| Crystal | Symmetry | Case | Theory | Remark | Result |
|---|---|---|---|---|---|
| MgCdZn2Se2S2 | C2 | -1.5% biaxial strain parallel to (001) | HSE06 | - | length of lattice vector a 12.68 Å; lattice parameter b 5.623 Å; unit-cell parameter c 5.802 Å; crystallographic density D_x 4.374 g/cm³; average nearest-neighbor distance 2.417 Å; shortest Se–neighbor distance in the first coordination shell 2.471 Å |
| Hf2ZrN | Cmmm | - | r2SCAN+rVV10 | - | cell volume per atom 17.5 Å³/atom |
| MgAu2GeS4 | I-4 | - | PBEsol | - | ΔH_f -0.41 eV/atom |
| potassium zinc chloride | I4/mmm | lattice parameters set to Rb2ZnCl4 values | DD-r2SCANH | - | computed direct band gap 7.147 eV |
| ordered Ga0.5Al0.5Te | P-6m2 | - | LDA | - | C33 29.98 GPa; C44 10.69 GPa; Poisson's ratio (Voigt–Reuss–Hill average) 0.238 |
| Sc2IrCu | Fm-3m | +0.8% biaxial strain parallel to (110) | MACE-MPA-0 (machine-learned potential) | without LO-TO splitting | highest optical phonon frequency at Γ 209 cm^-1 |
| TiSiC2 | R3m | +2% (0001) biaxial strain, out-of-plane dimension fixed | SevenNet-l3i5 (machine-learned potential) | - | strain energy 11.44 meV atom⁻¹; mean in-plane stress σ_∥ (positive = tensile) 7.585 GPa |
| Y2TiNbGe2 | P-4m2 | lattice parameters set to Sc2TiNbGe2 values | r2SCAN | doubtful: two programs disagree under PBEsol | magnetic moment 0.12 Bohr magnetons per atom |